Calculated properties

[r2SCAN] amorphous 1:3:2 indium-gallium-zinc oxide, O atom (bonded to 1 In, 2 Ga and 1 Zn; to 2 Ga and 1 Zn without the defect; 3.25 Å from the defect) at an O vacancy holding two H (charge 0; as two H on metals; the missing O was bonded to 2 In, 1 Ga and 1 Zn; nearest metals In at 1.6 Å, Ga at 1.8 Å, Zn at 2.7 Å, In at 3.3 Å and Ga at 3.8 Å) (remark: not checked against measurements; a learned potential made the glass; the structure isn't a minimum in HSE06; includes a lasting rearrangement of the glass; with the core hole its sign may differ): initial-state O 1s binding-energy shift (relative to its element's mean in the defect-free film) = 0.95 eV, initial-state O 1s binding-energy shift (relative to the same atom without the defect) = 0.66 eV
[r2SCAN] amorphous In-Zn oxide (In:Zn = 1:3), O atom (bonded to 3 In and 1 Zn; 3.97 Å from the defect) at an O vacancy holding one H (charge -1; as H on metal; the missing O was bonded to 2 In and 2 Zn; nearest metals Zn at 1.8 Å, In at 2.0 Å, In at 2.3 Å, Zn at 2.4 Å and Zn at 3.3 Å) (remark: not checked against measurements; a learned potential made the glass; it may ionize in a larger cell; metals trap two of the electrons, and in HSE06 such forms are almost never as stable as charge +1; without the cell's charged background, about 0.2 eV higher per unit of positive charge; with the core hole its sign may differ): initial-state O 1s binding-energy shift (relative to its element's mean in the defect-free film) = -0.38 eV, initial-state O 1s binding-energy shift (relative to the same atom without the defect) = -0.01 eV
[r2SCAN] amorphous ternary oxide containing gallium and zinc in a mole ratio of 2 to 1, O atom (bonded to 2 Ga and 1 Zn; 2.43 Å from the defect) at an O vacancy (charge +2; the missing O was bonded to 3 Ga; nearest metals Ga at 2.0 Å, Ga at 2.2 Å, Ga at 2.4 Å, Zn at 3.1 Å and Ga at 3.1 Å) (remark: not checked against measurements; a learned potential made the glass; without the cell's charged background, about 0.2 eV higher per unit of positive charge; with the core hole its sign may differ): initial-state O 1s binding-energy shift (relative to its element's mean in the defect-free film) = 0.59 eV, initial-state O 1s binding-energy shift (relative to the same atom without the defect) = 0.51 eV
[r2SCAN] non-crystalline InGaZnO4, O atom (bonded to 2 In, 1 Ga and 1 Zn; 2.89 Å from the defect) at an O vacancy holding one H (charge -1; as H on metal; the missing O was bonded to 2 Ga and 1 Zn; nearest metals Ga at 1.6 Å, Zn at 1.6 Å, Ga at 1.9 Å, Zn at 3.6 Å and Ga at 3.8 Å) (remark: not checked against measurements; a learned potential made the glass; metals trap two of the electrons, and in HSE06 such forms are almost never as stable as charge +1; includes a lasting rearrangement of the glass; without the cell's charged background, about 0.2 eV higher per unit of positive charge; with the core hole its sign may differ): initial-state O 1s binding-energy shift (relative to its element's mean in the defect-free film) = 0.05 eV, initial-state O 1s binding-energy shift (relative to the same atom without the defect) = -0.19 eV
[r2SCAN] amorphous In-Ga-Zn oxide (In:Ga:Zn = 1:1:2), O atom (bonded to 2 In and 2 Zn; 2.34 Å from the defect) at an O vacancy holding two H (charge 0; as two H on metals; the missing O was bonded to 3 In and 1 Zn; nearest metals In at 2.1 Å, Zn at 2.3 Å, In at 2.5 Å, In at 2.6 Å and Zn at 3.4 Å) (remark: not checked against measurements; a learned potential made the glass; includes a lasting rearrangement of the glass; with the core hole its sign may differ): initial-state O 1s binding-energy shift (relative to its element's mean in the defect-free film) = -0.18 eV, initial-state O 1s binding-energy shift (relative to the same atom without the defect) = -0.17 eV
[r2SCAN] amorphous 5:1:3 indium-gallium-zinc oxide, O atom (bonded to 1 In, 1 Ga and 2 Zn; 3.09 Å from the defect) at an O vacancy (charge 0; the missing O was bonded to 1 Ga and 2 Zn; nearest metals Ga at 1.6 Å, Zn at 1.7 Å, Zn at 1.7 Å, Zn at 3.0 Å and Zn at 3.2 Å) (remark: not checked against measurements; a learned potential made the glass; with the core hole its sign may differ): initial-state O 1s binding-energy shift (relative to its element's mean in the defect-free film) = -0.09 eV, initial-state O 1s binding-energy shift (relative to the same atom without the defect) = -0.01 eV
[r2SCAN] amorphous In-Ga oxide (In:Ga = 1:1), O atom (bonded to 4 In; 3.53 Å from the defect) at interstitial H (charge -1; as H on metal; nearest metals Ga at 1.5 Å, In at 1.9 Å, In at 3.1 Å, Ga at 3.2 Å and Ga at 3.2 Å) (remark: not checked against measurements; a learned potential made the glass; usually not the lowest form at this charge; without the cell's charged background, about 0.2 eV higher per unit of positive charge; with the core hole its sign may differ): initial-state O 1s binding-energy shift (relative to its element's mean in the defect-free film) = -0.21 eV, initial-state O 1s binding-energy shift (relative to the same atom without the defect) = -0.37 eV
[r2SCAN] non-crystalline Ga2O3, O atom (bonded to 2 Ga; 3.08 Å from the defect) at an O vacancy (charge +2; the missing O was bonded to 4 Ga; nearest metals Ga at 2.1 Å, Ga at 2.2 Å, Ga at 2.3 Å, Ga at 2.4 Å and Ga at 3.3 Å) (remark: not checked against measurements; a learned potential made the glass; without the cell's charged background, about 0.2 eV higher per unit of positive charge; with the core hole its sign may differ): initial-state O 1s binding-energy shift (relative to its element's mean in the defect-free film) = -0.83 eV, initial-state O 1s binding-energy shift (relative to the same atom without the defect) = 0.25 eV
[r2SCAN] amorphous 10:1:1 indium-gallium-zinc oxide, O atom (bonded to 3 In; to 4 In without the defect; 2.24 Å from the defect) at an O vacancy (charge +2; the missing O was bonded to 3 In; nearest metals In at 1.9 Å, In at 2.2 Å, In at 2.6 Å, In at 3.5 Å and In at 3.7 Å) (remark: not checked against measurements; a learned potential made the glass; the structure isn't a minimum in HSE06; includes a lasting rearrangement of the glass; without the cell's charged background, about 0.2 eV higher per unit of positive charge; with the core hole its sign may differ): initial-state O 1s binding-energy shift (relative to its element's mean in the defect-free film) = -0.36 eV, initial-state O 1s binding-energy shift (relative to the same atom without the defect) = -0.22 eV
[r2SCAN] amorphous In-Ga-Zn oxide (In:Ga:Zn = 4:2:3), O atom (bonded to 2 In and 1 Zn; 3.22 Å from the defect) at an O vacancy holding one H (charge +1; as H on metal; the missing O was bonded to 1 In, 1 Ga and 1 Zn; nearest metals Ga at 1.8 Å, In at 2.1 Å, Zn at 2.4 Å, In at 3.2 Å and Zn at 3.3 Å) (remark: not checked against measurements; a learned potential made the glass; without the cell's charged background, about 0.2 eV higher per unit of positive charge; with the core hole its sign may differ): initial-state O 1s binding-energy shift (relative to its element's mean in the defect-free film) = -0.14 eV, initial-state O 1s binding-energy shift (relative to the same atom without the defect) = 0.21 eV
[r2SCAN] amorphous 2:2:1 indium-gallium-zinc oxide, O atom (bonded to 1 In, 2 Ga and 1 Zn; 2.34 Å from the defect) at interstitial H (charge -1; as H on metal; nearest metals Ga at 1.7 Å, Zn at 1.8 Å, Zn at 2.7 Å, Ga at 3.0 Å and Ga at 3.1 Å) (remark: not checked against measurements; a learned potential made the glass; usually not the lowest form at this charge; without the cell's charged background, about 0.2 eV higher per unit of positive charge; with the core hole its sign may differ): initial-state O 1s binding-energy shift (relative to its element's mean in the defect-free film) = -0.49 eV, initial-state O 1s binding-energy shift (relative to the same atom without the defect) = -0.77 eV
[r2SCAN] amorphous 3:1:2 indium-gallium-zinc oxide, O atom (bonded to 2 In and 1 Ga; 2.88 Å from the defect) at interstitial H (charge -1; as H on metal; nearest metals Zn at 1.7 Å, In at 1.9 Å, Ga at 2.4 Å, Zn at 3.2 Å and In at 3.3 Å) (remark: not checked against measurements; a learned potential made the glass; usually not the lowest form at this charge; without the cell's charged background, about 0.2 eV higher per unit of positive charge; with the core hole its sign may differ): initial-state O 1s binding-energy shift (relative to its element's mean in the defect-free film) = -0.01 eV, initial-state O 1s binding-energy shift (relative to the same atom without the defect) = -0.10 eV
[r2SCAN] amorphous 3:1:1 indium-gallium-zinc oxide, O atom (bonded to 1 Ga and 2 Zn; to 1 In, 1 Ga and 2 Zn without the defect; 3.01 Å from the defect) at an O vacancy (charge 0; the missing O was bonded to 2 In and 1 Zn; nearest metals In at 1.7 Å, Zn at 1.8 Å, In at 1.9 Å, In at 3.3 Å and Zn at 3.3 Å) (remark: not checked against measurements; a learned potential made the glass; it may ionize in a larger cell; includes a lasting rearrangement of the glass; with the core hole its sign may differ): initial-state O 1s binding-energy shift (relative to its element's mean in the defect-free film) = -0.30 eV, initial-state O 1s binding-energy shift (relative to the same atom without the defect) = -0.31 eV
[r2SCAN] amorphous 2:1:2 indium-gallium-zinc oxide, O atom (bonded to 3 In and 1 Zn; 3.19 Å from the defect) at an O vacancy holding two H (charge 0; as two H on metals; the missing O was bonded to 1 In, 1 Ga and 2 Zn; nearest metals Zn at 2.0 Å, Zn at 2.0 Å, Ga at 2.5 Å, In at 2.8 Å and Zn at 3.1 Å) (remark: not checked against measurements; a learned potential made the glass; includes a lasting rearrangement of the glass; with the core hole its sign may differ): initial-state O 1s binding-energy shift (relative to its element's mean in the defect-free film) = -0.37 eV, initial-state O 1s binding-energy shift (relative to the same atom without the defect) = -0.22 eV
[r2SCAN] amorphous ternary oxide containing indium and zinc in a mole ratio of 5 to 1, O atom (bonded to 3 In and 1 Zn; 2.82 Å from the defect) at an O vacancy holding one H (charge +1; as H on metal; the missing O was bonded to 4 In; nearest metals In at 2.2 Å, In at 2.3 Å, In at 2.5 Å, In at 2.7 Å and Zn at 2.9 Å) (remark: not checked against measurements; a learned potential made the glass; without the cell's charged background, about 0.2 eV higher per unit of positive charge; with the core hole its sign may differ): initial-state O 1s binding-energy shift (relative to its element's mean in the defect-free film) = -0.14 eV, initial-state O 1s binding-energy shift (relative to the same atom without the defect) = 0.15 eV
[r2SCAN] amorphous ternary oxide containing gallium and zinc in a mole ratio of 1 to 1, O atom (bonded to 4 Zn; 2.90 Å from the defect) at an O vacancy (charge 0; the missing O was bonded to 1 Ga and 3 Zn; nearest metals Ga at 1.6 Å, Zn at 1.8 Å, Zn at 2.5 Å, Zn at 2.7 Å and Ga at 3.6 Å) (remark: not checked against measurements; a learned potential made the glass; with the core hole its sign may differ): initial-state O 1s binding-energy shift (relative to its element's mean in the defect-free film) = -0.44 eV, initial-state O 1s binding-energy shift (relative to the same atom without the defect) = 0.07 eV
[r2SCAN] amorphous 1:4:1 indium-gallium-zinc oxide, O atom (bonded to 2 Ga and 1 Zn; 3.07 Å from the defect) at an O vacancy holding one H (charge -1; as H on metal; the missing O was bonded to 3 Ga; nearest metals Ga at 1.8 Å, Ga at 2.2 Å, Ga at 2.4 Å, Ga at 2.8 Å and Zn at 3.2 Å) (remark: not checked against measurements; a learned potential made the glass; it may ionize in a larger cell; metals trap two of the electrons, and in HSE06 such forms are almost never as stable as charge +1; without the cell's charged background, about 0.2 eV higher per unit of positive charge; with the core hole its sign may differ): initial-state O 1s binding-energy shift (relative to its element's mean in the defect-free film) = -0.37 eV, initial-state O 1s binding-energy shift (relative to the same atom without the defect) = 0.08 eV
[r2SCAN] amorphous 1:3:6 indium-gallium-zinc oxide, O atom (neighbours Zn at 1.89 Å (which has 4 O), Zn at 1.96 Å (4 O), In at 2.05 Å (6 O)), pristine, quenched model 4 (remark: not checked against measurements; a learned potential made the glass): initial-state O 1s binding-energy shift (relative to its element's mean in the defect-free film) = -0.44 eV
[r2SCAN] amorphous ternary oxide containing indium and gallium in a mole ratio of 3 to 1, O atom (bonded to 4 In; 3.80 Å from the defect) at interstitial H (charge +1; as a hydroxyl; nearest metals In at 2.5 Å, In at 2.7 Å, In at 2.7 Å, In at 2.9 Å and In at 3.0 Å) (remark: not checked against measurements; a learned potential made the glass; includes a lasting rearrangement of the glass; without the cell's charged background, about 0.2 eV higher per unit of positive charge; with the core hole its sign may differ): initial-state O 1s binding-energy shift (relative to its element's mean in the defect-free film) = 0.31 eV, initial-state O 1s binding-energy shift (relative to the same atom without the defect) = -0.20 eV
[r2SCAN] amorphous 2:1:1 indium-gallium-zinc oxide, O atom (bonded to 3 In and 1 Zn; 3.40 Å from the defect) at an O vacancy (charge +2; the missing O was bonded to 1 In, 1 Ga and 2 Zn; nearest metals Zn at 1.9 Å, In at 2.4 Å, Zn at 2.8 Å, Ga at 2.8 Å and Ga at 3.6 Å) (remark: not checked against measurements; a learned potential made the glass; includes a lasting rearrangement of the glass; without the cell's charged background, about 0.2 eV higher per unit of positive charge; with the core hole its sign may differ): initial-state O 1s binding-energy shift (relative to its element's mean in the defect-free film) = 0.09 eV, initial-state O 1s binding-energy shift (relative to the same atom without the defect) = -0.12 eV
[r2SCAN] amorphous 5:1:6 indium-gallium-zinc oxide, O atom (bonded to 3 In and 1 Zn; 3.18 Å from the defect) at an O vacancy holding two H (charge +2; as one H on metal and a hydroxyl; the missing O was bonded to 1 In and 3 Zn; nearest metals Zn at 1.8 Å, In at 2.0 Å, Zn at 2.4 Å, Zn at 2.4 Å and In at 3.6 Å) (remark: not checked against measurements; a learned potential made the glass; includes a lasting rearrangement of the glass; without the cell's charged background, about 0.2 eV higher per unit of positive charge; with the core hole its sign may differ): initial-state O 1s binding-energy shift (relative to its element's mean in the defect-free film) = 0.42 eV, initial-state O 1s binding-energy shift (relative to the same atom without the defect) = 0.01 eV